Task: estimate the r²SCAN on HSE06 geometries result for the Hf–Si complex (Hf_Al–Si_Al) in theta-aluminum oxide (charge -1, spin 1/2, on the Al site with 4 O at a mean 1.77 Å and the Al site with 6 O at a mean 1.93 Å, about Cs symmetry, nucleus: Al with 4 O at 1.76 to 1.81 Å, 2.98 Å from the atom with the most spin, mean of 2 alike) (remark: the isotropic part lacks core polarization).
Answer: ²⁷Al isotropic hyperfine coupling constant 67.9 MHz and ²⁷Al anisotropic hyperfine constant b (A∥ = a + 2b) 11.2 MHz

Q: What does r²SCAN on HSE06 geometries give for the S–Zr complex (S_N–Zr_Al) in wurtzite aluminum nitride (charge -1, spin 1/2, about C1 symmetry, nucleus: Al with 3 N at 1.85 to 1.87 Å and 1 S at 2.18 Å, 3.76 Å from the atom with the most spin) (remark: the ground state is unsure; the isotropic part lacks core polarization)?
A: The ²⁷Al isotropic hyperfine coupling constant is 34.6 MHz and the ²⁷Al anisotropic hyperfine constant b (A∥ = a + 2b) is 2.47 MHz.